Calculated properties

amorphous oxide with a metal composition of In:Ga:Zn = 1:3:2, O atom (bonded to 3 Ga and 1 Zn; 3.08 Å from the defect) at an O vacancy holding one H (charge +1; as H on metal; the missing O was bonded to 1 Ga and 3 Zn; nearest metals Ga at 1.7 Å, Zn at 2.1 Å, Zn at 2.1 Å, Zn at 2.3 Å and Ga at 3.0 Å); r²SCAN (remark: not checked against measurements; a learned potential made the glass; without the cell's charged background, about 0.2 eV higher per unit of positive charge; with the core hole its sign may differ); O 1s BE shift (initial state only) vs. mean O BE of the defect-free film: 0.94 eV; initial-state contribution to the O 1s binding energy shift, referenced to the same atom with no defect present: 0.10 eV
elemental silicon, Sc_i, charge +1, spin 1, about C3v symmetry, nucleus: Si with 4 Si at 2.35 to 2.36 Å, 5.97 Å from the atom with the most spin, mean of 3 alike; r2SCAN on HSE06 geometries (remark: the ground state is unsure; the isotropic part lacks core polarization); isotropic hyperfine interaction with the ²⁹Si nucleus: -9.50 MHz; ²⁹Si anisotropic hyperfine parameter b (with A∥ = a + 2b): -0.19 MHz
non-crystalline InGaZnO4, In atom (bonded to 6 O; 3.81 Å from the defect) at an O vacancy holding one H (charge -1; as H on metal; the missing O was bonded to 3 In and 1 Ga; nearest metals In at 2.1 Å, In at 2.3 Å, Ga at 2.4 Å, In at 2.6 Å and Ga at 3.7 Å); LAK on r2SCAN geometries (remark: such values missed their lab check, which had only other elements; a learned potential made the glass; metals trap two of the electrons, and in HSE06 such forms are almost never as stable as charge +1); C_Q (e²qQ/h) of ¹¹⁵In: 152 MHz
cobalt disilicide (Fm-3m), Zn_i; LAK + defect scattering theory (remark: not checked against measurements; may not be converged with the cell's size); dilute-limit defect resistivity per at.%: 5.58 μΩ cm per at.%
clean GaN(11-20), reaction Al (adatom) + Ga (top layer) → Al (top layer) + Ga (adatom) (incorporation of an adatom), 1.14 nm² cell; HSE06-D3(BJ)//r2SCAN+rVV10 (remark: not checked against measurements; includes a rearrangement of the surface); E_incorp (negative if energetically favourable): -1.69 eV
polar orthorhombic (Pca21) ZrO2, biaxial strain 0% in the (001) film plane, domain-wall-free switching through Pbcm with oxygen anions penetrating the cation planes; r2SCAN+rVV10; transition-state volume per cation: 33.04 Å3; computed Eg (at the transition state): 4.51 eV
methylated amorphous SiO2 (a model of SiOCH), with 2.8 Si-CH3 and 1.4 OH per nm², carrying the product of O-H* + Ru(EtCp)(dmpd) → O-Ru(EtCp)* + Hdmpd, reaction Ru(EtCp)* + H2 → RuH(EtCp)* + H* (with that H on an atom that held the fragment), 1.45 nm² cell; r2SCAN+rVV10 (remark: not checked against measurements; one patch of a glass that a learned potential made; the precursor's own reaction is doubtful; the slab may have a lower form); activation energy Ea referenced to the adsorbed state: 0.97 eV; transition-state energy referenced to the reactants at infinite separation: 0.46 eV; ΔEr for forming the adsorbed products from the non-interacting reactants: 0.39 eV
platinum monosilicide (Pnma), freestanding [100]-oriented nanowire, 0.45 nm in diameter,, 6-atom Pt3Si3 repeat unit; r²SCAN (remark: partly reconstructed from the ideal cut); smeared DOS at EF (Fermi level inside the gap): 0.0005 states/(eV atom)
ZnO:Al (P6₃mc) with [Al] = 5.9×10²⁰ cm⁻³ (1.39% of Zn sites), neutral dopants in a periodic supercell, undoped r2SCAN lattice parameters, without SOC; r²SCAN (remark: the same calculation in HSE06 missed its lab check); optical effective mass along the c axis (undoped host, rigid bands, same electron concentration): 0.385 m0; free-carrier optical mass for light polarized perpendicular to c (rigid-band host, equal electron concentration): 0.401 m0
gas-phase dissociation SnMe2(vinyl)⁻ → SnMe2⁻ + C2H3; ωB97M-V//ωB97X-D3(BJ) (remark: not checked against measurements); reaction energy for dissociation at 0 K: 3.00 eV
elementary step CH2CH* + O* → C2H2* + OH* on Rh(211); harmonic transition-state theory on RPBE//rev-vdW-DF2; log10 of the forward rate constant in s⁻¹ at 200 °C, per site at unit coverages: -2.4; log10 of the forward rate constant in s⁻¹ at 300 °C, per site at unit coverages: 0.2; log10 of the forward rate constant in s⁻¹ at 400 °C, per site at unit coverages: 2.0; log₁₀(k_−1/s⁻¹), reverse step, per site with θ = 1 for each reacting adsorbate, T = 300 °C: -1.8
alpha-aluminium oxide, Mg_i, charge state +2, free-carrier scattering neglected, directionally averaged; PBEsol (partly with r2SCAN force constants) + T-matrix and Boltzmann transport (remark: the same calculation in r2SCAN missed its lab check on dopants that give free carriers; the defect's scattering is probably a little low); lattice thermal conductivity at 300 K for a defect concentration of 1 × 10¹⁷ cm⁻³: 36.5 W/(m K); phonon heat conductivity for 1 × 10¹⁸ defects per cubic centimetre at 300 K: 36.4 W/(m K); lattice thermal conductivity κl (300 K, 1e19 defects/cm³): 35.5 W/(m K); kph (300 K, defect conc. 1e20 cm⁻³): 29.9 W/(m K); lattice thermal conductivity at 300 K for a defect concentration of 1 × 10²¹ cm⁻³: 17.6 W/(m K)
bare W(110), surface W atom (bonded to 10 W, and to Hf of the adsorbate; 0.2 Å below the adsorbate-free surface's top heavy atom) beside intact adsorbed HfBr4, coverage 0.88 per nm²; PBEsol ΔSCF on r2SCAN+rVV10 geometries (remark: its lab check passed, but had no case like this; at best metastable, as a reacted form is lower); W 4f7/2 binding energy (referenced to the Fermi level, calibrated to one measured line): 30.61 eV; ΔEB(W 4f7/2) relative to the substrate line: -0.78 eV
amorphous In-Ga-O with In:Ga = 1:2, O atom (bonded to 3 In and 1 Ga; 3.35 Å from the defect) at an O vacancy (charge 0; the missing O was bonded to 2 In and 2 Ga; nearest metals Ga at 1.5 Å, In at 1.9 Å, In at 2.3 Å, Ga at 2.5 Å and Ga at 3.4 Å); r²SCAN (remark: such values missed their lab check; a learned potential made the glass); ¹⁷O quadrupolar coupling constant C_Q: -2.37 MHz; quadrupolar asymmetry: 0.70
Mg/Ti co-substituted GaN in the layered hexagonal phase, kept flat, with cation-site fractions of 16.7% and 16.7%, respectively, zero stress, one Ga32Mg8Ti8N48 special quasirandom structure (SQS); r2SCAN+rVV10; cell volume normalized per cation site: 22.29 Å3; c/a ratio: 1.332
clean m-HfO2(-111), F atom (in C5HF6O2; bonded to C; F-C 1.33 Å; one of 2 alike) of reacted hexafluoroacetylacetone (enol) (split into C5HF6O2 (on Hf) and H (on O)), surface coverage 0.76 nm⁻²; PBEsol ΔSCF on r2SCAN+rVV10 geometries (remark: not checked against measurements; other products may be lower); F 1s core-level shift vs. C-bonded F lying 1.34 Å from its non-hydrogen neighbour in gaseous Hhfac: -0.52 eV
polar orthorhombic (Pca21) HfO2 with Y on 3.12% of the cation sites and Nb on 3.12% of the cation sites, stress-free, one quasi-random Hf30YNbO64 cell; PBEsol (remark: not checked against measurements); average ion-clamped dielectric constant ε∞: 5.18
pristine TiN(100), reaction nPrCOOH → C4H7O2* + H* (by O-H scission, with the H going to the surface's N; nPrCOOH = butanoic acid), simulation cell cross-section 1.16 nm²; optB88-vdW//r2SCAN+rVV10 (remark: r2SCAN+rVV10 missed its lab check on barriers; the saddle may be that of another motion); activation energy Ea referenced to the adsorbed state: 0.04 eV; transition-state energy referenced to the reactants at infinite separation: -1.23 eV; maximum barrier from a local minimum on the reaction path: 0.55 eV
amorphous Si3N4 with 4.3 NH2 and 4.3 NH per nm², octylphosphonic acid adsorbed, 2.33 nm² cell; r2SCAN+rVV10 (remark: one patch of a glass that a learned potential made; the slab has a lower form); difference in cell dipole moment, after minus before adsorption (positive if its positive end points outward): -0.31 e Å; adsorption-energy ZPE correction: 0.03 eV; ΔS_ads (harmonic, 250 °C, 1 bar): -269 J/(mol K)
the gas-phase dissociation Ta(NMe2)4⁺ → Ta(NMe2)3⁺ + NMe2; ωB97M-V//ωB97X-D3(BJ) (remark: not checked against measurements); reaction energy for dissociation at 0 K: 4.19 eV
acac/Mo(111), 1.55 nm² cell, acac: acetylacetonate; rev-vdW-DF2; WF at 3.2 per nm²: 2.99 eV; q_Bader per adsorbate (average, 3.2 nm⁻²): -1.41 e; WF at 3.9 per nm²: 2.67 eV; q_Bader per adsorbate (average, 3.9 nm⁻²): -1.11 e
reactant complex of the gas-phase reaction Hf(CH3O)3Cp + HOSiH2OSiH2OH → Hf(OSiH2OSiH2OH)(CH3O)2Cp + CH3OH, singlet; second reactant: a molecular model of a pair of neighbouring silanols; surface modeled: silica; ωB97X-D3(BJ); entropy difference ΔS vs. free reactants (298 K, 1 bar): -225.0 J/(mol K); O–Si bond length (additional bond between the reactants): 1.89 Å; Mayer bond order of the additional O–Si bond between the two reactants: 0.53; sum of Hirshfeld atomic charges Σq over the fragment from reactant 1: 0.11 e
PO* dissociation to O* and P* on the Ir(111) surface; harmonic transition-state theory on RPBE//rev-vdW-DF2; lg(k_fwd/s⁻¹) at 200 °C: -5.6; lg(k_fwd/s⁻¹) at 300 °C: -2.4; lg(k_fwd/s⁻¹) at 400 °C: -0.2; log₁₀(k_−1/s⁻¹), reverse step, per site with θ = 1 for each reacting adsorbate, T = 300 °C: 3.1
reaction Pd(CO)3(g) + e⁻ → Pd(CO)2⁺(g) + CO(g) + 2e⁻; B2GP-PLYP-D3(BJ)//ωB97X-D3(BJ) (remark: not checked against measurements); thermodynamic threshold (T = 0 K): 9.42 eV
(10-10) face of ruthenium with one silver atom incorporated substitutionally in its first atomic layer; r2SCAN+rVV10 on rescaled rev-vdW-DF2 geometries (remark: the same calculation in rev-vdW-DF2 missed its lab check on pure metals); substitution energy E_sub (Ag on the Ru site, elemental solid reference states): 0.07 eV; impurity segregation energy, E(this site) − E(same site type 4.6 Å deep): -1.73 eV
aqueous oxidation of the Si-B bond of SiH2(OH)-BH3⁻ (a cluster model of boron-doped silicon) by H2O2, one-step oxidation pathway at c_etchant = 1 M, model with 3 additional explicit H₂O; ωB97M-V/SMD//B3LYP-D4 (remark: this method missed its lab check; the change with temperature is unreliable; B3LYP-D4 and ωB97M-V disagree, so the saddle may be misplaced; probably too high, as this functional overestimates saddles with a long O-O bond); largest free energy barrier at 80 °C measured from the reactants or any preceding minimum: 153.8 kJ/mol; log10 of the per-bond transition state theory rate in s⁻¹ at 80 °C in 1 M etchant: -9.9
Si3N4/Si(001) interface with a nearby nitrogen vacancy, 0.1 Å into the Si from interface 1, at a site bonded to 3 Si, Fermi level at the VBM of Si, against N2 molecules; HSE06 (remark: one site in one model; not checked against measurements); defect formation energy in charge state +1: 3.24 eV; defect formation energy in charge state 0: 3.59 eV; defect formation energy in charge state -1: 4.40 eV
Ruddlesden-Popper Ba2TiO4, (001) film at -2% biaxial strain, space group I4/mmm, the ideal Ruddlesden-Popper cell's axes a ≤ b; r2SCAN+rVV10 (remark: this method missed its lab check; r2SCAN+rVV10 missed a lab check of how strain shifts anatase's soft mode); a-axis soft-mode frequency: 140 cm^-1; polar soft-mode frequency ωSM along b: 140 cm^-1; soft-mode frequency ωs in the c direction: 187 cm^-1; soft-mode fraction of the ionic dielectric constant along a: 0.95; soft-mode dielectric strength normalised to the sum over all polar phonons (E ∥ b): 0.95; fraction of the c-axis ionic permittivity due to the soft mode: 0.52
wurtzite AlN doped with 33.3% Sc on the cation sites, (0001) film, +2% biaxial strain, one Al32Sc16N48 SQS, single-domain; PBEsol (remark: not checked against measurements); piezoelectric coefficient e33: 3.61 C m⁻²; piezoelectric coefficient e31: -0.79 C m⁻²; piezoelectric coefficient e15: -0.13 C m⁻²; e31,f piezoelectric coefficient of a substrate-clamped film: -4.28 C m⁻²
gas-phase dissociation GeH2(OMe2) → GeH2 + Me2O; CCSD(T)//ωB97X-D3(BJ) (remark: not checked against measurements); bond dissociation energy D_0: 0.70 eV
zircon-type hafnium(IV) silicate, Mo_i, chemical potentials referenced to the elemental phases; HSE06 (remark: a lower state may be missing; a hybrid suits this metal reservoir poorly; not checked against measurements); defect formation energy at mid-gap: 5.75 eV; favored charge state for the Fermi level at the gap center: 2 e; formation energy (charge +5, Fermi level at VBM): -8.44 eV; formation energy (charge +3, Fermi level at VBM): -4.45 eV; formation energy (charge +2, Fermi level at VBM): -1.47 eV; formation energy (charge +1, Fermi level at VBM): 2.69 eV
bcc Mo(110)/melt-quenched MoO3/bcc Mo(110) junction with a MoO3 thickness of about 7 Å, lowest-energy of 3 small samples, layers listed bottom to top, close-packed rows parallel; r²SCAN (remark: a learned potential made the glass; the film has reacted with the leads); σ_Bader(Mo, bottom): 9.1 e/nm²; net charge per unit area of the MoO3 from Bader analysis: -18.9 e/nm²; net charge per unit area of the top Mo from Bader analysis: 9.8 e/nm²